Calculated properties

Q: What does r2SCAN+rVV10 give for NaAg4Bi2 (R-3m) (on the lattice of NaAg4Sb2)?
A: The density of states within about 0.2 eV of the Fermi energy is 0.268 states/eV per atom.

Q: What does DFT-LDA give for iridium ditelluride (No. 12) (remark: doubtful: it includes the strain energy of another functional's geometry)?
A: The energy relative to the pyrite phase is -43.27 meV per atom.